Crystal & Space group & System & Theory & Remark & Result \\
\hline
thermal ALD of NiAl on Al-terminated NiAl(100) from Ni(tmeda)Cl2, then Al(CH3)2Cl, then H2 & - & doses: 10 Pa for 2 s then 100 Pa for 10 s then 100 Pa for 10 s, with 5 s purges, tmeda: tetramethylethylenediamine & a mean-field microkinetic model on optB88-vdW//rev-vdW-DF2 (worse than guessing on published processes) & this model missed its lab check; growth from the precursor alone may be false; the precursor already loosens a ligand as it lands; the model has no sink for the precursor's carbon, so any that stays limits growth; saturation is unsure, as dense layers rebuild the surface; self-limited growth, with solid C favoured & net Al GPC at 300 °C 1.5 atoms/nm²; net Ni GPC at 300 °C 1.5 atoms/nm² \\
α-Al2O3 & R-3c & Y on Al's site next to interstitial H, charge 0, spin 1/2, about C1 symmetry, nucleus: O with 4 Al at 1.86 to 1.98 Å and 1 H at 2.01 Å, 2.01 Å from the atom with the most spin & HSE06 & this charge is never the stable one & ¹⁷O Fermi contact term -42.7 MHz; axial component of the ¹⁷O hyperfine tensor, (A∥ − A_iso)/2 -10.3 MHz; nuclear quadrupole coupling constant of ¹⁷O 2.31 MHz; EFG asymmetry (V_xx − V_yy)/V_zz 0.55; atomic spin population (Voronoi partitioning) 0.056 electrons; site-projected net spin of s character (PAW sphere) 0.005 electrons \\
reaction Zr(CH3CH(CH2)CH3)I3* + H* → ZrI3* + CH3CH(CH3)CH3* on Al-terminated D023-ZrAl3(110) & - & - & r²SCAN+rVV10//rev-vdW-DF2 & the same calculation in rev-vdW-DF2 missed its lab check & barrier height from the separately adsorbed reactants 0.73 eV \\
clean Cu2O(111) surface & - & ordered monolayer of the amine C4H11N (R-NH2 → RNH2*, R = butyl), surface density 4.84 molecules per nm², 3 in each cell & rev-vdW-DF2 & this kind of calculation missed its lab check; such tilts were far too large; a non-stoichiometric surface may be more stable; not every molecule is bonded to the surface; includes a rearrangement of the surface & mean chain tilt from the substrate normal 27.3 ° \\
bare cubic TaN(100), distorted & - & Cl atom (bonded to Si) of intact adsorbed Si2Cl6, coverage 0.65 per nm² & RPBE ΔSCF on r²SCAN+rVV10 geometries & its lab check passed, but had no case like this; the thin slab distorts; the surface is metastable, as it has a lower form; partly dissociated, with a bond stretched by over 18%; the slab is probably too thin, so it may be 0.4 eV off; a charge-transfer final state, so the main line may lie higher & E_B(Cl 2p3/2) (E_F = 0, calibrated to one experimental line) 199.77 eV \\
diamond(111), with one H on each top C atom & - & band of the antisymmetric Si-C stretch of CH3 bonded to Si (2 modes per cell) at the reacting site after the step C-H* + SiMe3(NMe2) → C-SiMe3* + HNMe2, 0.9 nm² cell & r²SCAN+rVV10 & the product may have lower forms & intensity-weighted mean harmonic frequency 661 cm^-1; ω_harm (D in place of H) 553 cm^-1 \\
HfSiO4 (hafnium silicate) & #141 & Co_Hf, charge +1, spin 3, about C1 symmetry, nucleus: Co with 5 O at 1.93 to 2.13 Å, part of the defect and with the most spin & DD-PBE0 on HSE06 geometries & not checked against measurements; a lower, rearranged state exists; the ground state is unsure & C_Q(⁵⁹Co) 204 MHz \\
cubic yttria & #206 & Zn_Y, Y sublattice position coordinated by 6 O atoms, mean separation 2.28 Å, total spin magnetization 1 μB (charge state -2), 0 μB (charge state -3) & r²SCAN & it has rearranged away from the named sites; one charge is never the lowest (negative U); such values missed their lab check & E_rel (q = -2, from the q = -3 geometry) 1.42 eV; Huang–Rhys factor for lattice relaxation after the charge-state change -3 → -2, evaluated in charge state -2 37; effective phonon energy ħΩ in charge state -2, along the -2/-3 configuration coordinate 34 meV; E_rel (q = -3, from the q = -2 geometry) 1.17 eV; Huang–Rhys factor for lattice relaxation after the charge-state change -2 → -3, evaluated in charge state -3 37; effective phonon energy ħΩ in charge state -3, along the -2/-3 configuration coordinate 27 meV \\
the reaction CH3OH* → CH2OH* + H* on Ru(0001) precovered with 11.8 O per nm² & - & 1.02 nm² cell & optB88-vdW//rev-vdW-DF2 & not checked against measurements & ΔE_r (each adsorbed species calculated separately) 0.76 eV \\
AlN (aluminum nitride) & - & Y_Al-C_N associate, charge state +3 & r²SCAN & - & Bader effective charge of an individual Al atom at a distance of 2.3 Å from the defect center 2.36 e; Bader effective charge of an individual N atom at a distance of 2.5 Å from the defect center -1.87 e; Bader effective charge of an individual Al atom at a distance of 2.5 Å from the defect center 2.39 e; Bader effective charge of an individual Al atom at a distance of 2.7 Å from the defect center 2.32 e; Bader effective charge of an individual N atom at a distance of 2.8 Å from the defect center -2.23 e; Bader effective charge of an individual N atom at a distance of 2.9 Å from the defect center -2.38 e \\
Si3N4(0001) (beta phase) with surface concentrations of 6.0 × 10¹⁴ F/cm² and 6.0 × 10¹⁴ NH/cm² & - & reaction Si* + F* + CH3COOH(g) → Si(CH3COO)* + HF(g) at a top Si atom (originally bonded to 3 N and 1 F), periodic surface cell, 1.50 nm² in area & ωB97M-V//r²SCAN+rVV10 & not checked against measurements & reaction energy for uptake of the ligand 0.46 eV \\
bare m-HfO2(001) surface & - & surface Hf atom (bonded to 5 O, and to F of the adsorbate; 0.9 Å below the adsorbate-free surface's top heavy atom; one of 2 alike) beside reacted XeF2 (split into Xe (on Hf) and 2 × F (on Hf)), surface coverage 0.95 nm⁻² & r²SCAN ΔSCF on r²SCAN+rVV10 geometries & its lab check passed, but had no case like this; the surface is metastable, as it has a lower form; other products may be lower; less sure for a transition metal in a compound & Hf 4f7/2 core-level shift with respect to the substrate line -0.17 eV; initial-state contribution to the Hf 4f7/2 core-level shift relative to the substrate peak -0.38 eV; final-state component of the Hf 4f7/2 CLS (referenced to the substrate line) 0.21 eV \\